amorphous HfO₂ film surface with an areal OH density of 6.7/nm², reaction HfCl4 → HfCl3* + Cl* at a full inhibitor layer of phenylphosphonic acid (bound by PhPO3H2 + OH* → PC6H5O3* + H* + H2O; 3.3 per nm²), less one molecule per cell,, supercell area of 1.19 nm² by ωB97M-V//r2SCAN+rVV10 (remark: not checked against measurements; one patch of a glass that a learned potential made) -> ΔE_TS (vs. separated reactants) -0.81 eV, energy barrier with respect to the adsorbed state 0.99 eV, inhibitor-induced shift in transition-state energy (inhibited minus uninhibited surface, each at its best site) 1.74 eV